Computed values

[r2SCAN meta-GGA] Pt4NiAlCo4 (Cmmm) (remark: doubtful: the cell and its end members may not have kept one structure): mixing enthalpy with respect to Cmmm Pt4NiAl5 and Cmmm Pt4NiCo5 = -6.605 meV per atom